Computed values

compound	system	method	remark	result
polar orthorhombic (Pca21) ZrO2 with Zn on 3.12% of the cation sites and compensating vacancies on 1.56% of the O sites	(111) film at +2% biaxial strain, one quasi-random Zr31ZnO63 cell, uniform polarization reversal with oxygen crossing the cation planes, through Pbcm	HSE06 on r2SCAN+rVV10 geometries	-	computed electronic band gap (at the transition state) 4.8 eV
cation-codoped polar orthorhombic Hf₀.₅Zr₀.₅O₂ containing Si (3.12% of cation sites) and Ce (3.12% of cation sites)	stress-free, single Hf₁₅Zr₁₅SiCeO₆₄ special quasirandom structure, collective polarization reversal through the Pbcm intermediate with oxygen crossing the cation planes	HSE06 on r2SCAN+rVV10 geometries	-	computed electronic band gap (at the transition state) 3.9 eV
cation-codoped polar orthorhombic ZrO₂ containing Ba (6.25% of cation sites) and Ta (12.5% of cation sites)	stress-free, Zr₂₆Ta₄Ba₂O₆₄ SQS supercell, one configuration	HSE06 on r2SCAN+rVV10 geometries	not checked against measurements	computed electronic band gap (counting any defect levels) 4.6 eV
Hf₀.₂₅Zr₀.₇₅O₂:La (Pca2₁, 12.5% cation-site substitution, 3.12% of O sites vacant for charge balance)	stress-free, Zr₂₁Hf₇La₄O₆₂ SQS supercell, one configuration	HSE06 on r2SCAN+rVV10 geometries	not checked against measurements; the polar phase is strongly distorted	computed electronic band gap (counting any defect levels) 5.2 eV
polar orthorhombic (Pca21) ZrO2 with Ge on 3.12% of the cation sites and Ti on 3.12% of the cation sites	stress-free, one quasi-random Zr30GeTiO64 cell	HSE06 on r2SCAN+rVV10 geometries	not checked against measurements	computed electronic band gap (counting any defect levels) 4.7 eV
a bilayer of GaSe-type GaInS2 (S-In-Ga-S from the bottom) on GaSe-type GaInS2 (S-Ga-In-S from the bottom) in AbbA CbbC stacking	sites lettered from the bottom, anions in capitals	HSE06 on r2SCAN+rVV10 geometries	not checked against measurements	computed electronic band gap 2.5 eV
polar orthorhombic (Pca21) ZrO2 with Sc on 6.25% of the cation sites and V on 6.25% of the cation sites	stress-free, one quasi-random Zr28Sc2V2O64 cell	HSE06 on r2SCAN+rVV10 geometries	not checked against measurements	computed electronic band gap (counting any defect levels) 3.4 eV
AlN, layered hexagonal, buckling suppressed by constraint, cation-site dopants In (4.17%) and La (4.17%)	stress-free, Al₄₄In₂La₂N₄₈ SQS supercell, one configuration	DFT (LDA)	the same calculation in HSE06 missed its lab check	computed electronic band gap (counting any defect levels) 2.6 eV
WS₂ (N = 6) in the AbA–CaC–BcB–CaC–AbA–BcB stacking order	atomic planes listed from the bottom, A/B/C for anions and a/b/c for cations	HSE06 on r2SCAN+rVV10 geometries	not checked against measurements	computed electronic band gap 1.6 eV